{"compound": "α-quartz SiO2(10-10) with 7.6 × 10¹⁴ vicinal silanols cm⁻²", "system": "etch step (*O)SiF3 + HF(g) + NH3(g) → *OH + NH3(g) + SiF4(g) (HF breaking the last Si-O back bond, with NH3 as the proton's relay; once the site has reacted with 2 HF), simulation cell of 1.31 nm²", "method": "r2SCAN+rVV10", "HOMO level of the slab before the etch step (E_vac = 0) [eV]": -8.33, "E_LUMO (slab, before reaction, vs. vacuum) [eV]": -2.16, "top of the slab's occupied states relative to vacuum at the end of the step, with any evolved gas removed [eV]": -8.13, "lowest unoccupied energy level of the slab relative to vacuum after the reaction step and removal of any gaseous product [eV]": -1.80}
{"compound": "β-phase Si3N4(0001) at coverages of 6.0 NH2 nm⁻² and 6.0 NH nm⁻²", "system": "reaction N-H* + SnCl4 → N-SnCl3* + HCl (first ligand exchange), in-plane supercell area of 1.50 nm²", "method": "r2SCAN+rVV10", "E_HOMO (slab, vs. vacuum, before reaction) [eV]": -4.24, "pre-reaction slab LUMO (vs. vacuum) [eV]": -0.54, "top of the slab's occupied states referenced to vacuum after the step once any gaseous product has left [eV]": -5.01, "slab LUMO energy relative to vacuum after the reaction step (any gaseous product removed) [eV]": -3.10}
{"compound": "F/Ge(100)-(2×1) with F-Ge-Ge-F dimers", "system": "etch step F2(g) → F (on a further Ge and a further Ge) + F (on the site's neighbour Ge), with the surface's Ge-Ge parted (the first reaction of F2 near the Ge-Ge back bond of (*Ge)2(*GeF)GeF), simulation cell of 1.28 nm²", "method": "r2SCAN+rVV10", "remark": "its k-points omit Γ, so the gap may be too wide", "HOMO level of the slab before the etch step (E_vac = 0) [eV]": -7.30, "E_LUMO (slab, before reaction, vs. vacuum) [eV]": -5.94}
{"compound": "otherwise hydrogen-covered, 2×1-reconstructed (001) surface of silicon", "system": "reaction C3H7* → H* + C3H6(g) (β-hydride elimination; the group's β H atom goes to the Si atom that bore the alkyl) at the two atoms of one dimer (Si-C3H7 and Si-H), in-plane supercell area of 2.36 nm²", "method": "r2SCAN+rVV10", "remark": "its k-points omit Γ, so the gap may be too wide", "E_HOMO (slab, vs. vacuum, before reaction) [eV]": -5.27, "pre-reaction slab LUMO (vs. vacuum) [eV]": -3.30, "top of the slab's occupied states referenced to vacuum after the step once any gaseous product has left [eV]": -5.38}
{"compound": "bare α-Al2O3(0001)", "system": "reaction Ta(NMe2)5 → Ta(NMe2)4* + NMe2* (dissociative adsorption), 1.37 nm² cell", "method": "r2SCAN+rVV10", "E_HOMO (slab, vs. vacuum, before reaction) [eV]": -6.70, "pre-reaction slab LUMO (vs. vacuum) [eV]": -1.34, "outward dipole moment change of the cell, from the pre-step surface to the adsorbed products [e Å]": 0.90}